Simulation summary

According to HSE06, hexagonal yttrium tin carbide Y2SnC(11-20) surface (P6_3/mmc, No. 194) (slab thickness = 7.2 Å) has a calculated band-gap energy of 0.00 eV. According to HSE06, orthorhombic magnesium zinc oxide MgZn3O4(110) surface (Cmcm, No. 63) (slab thickness = 11.0 Å) (remark: doubtful: it includes the strain energy of another functional's geometry) has an E_surf of 0.83 J/m².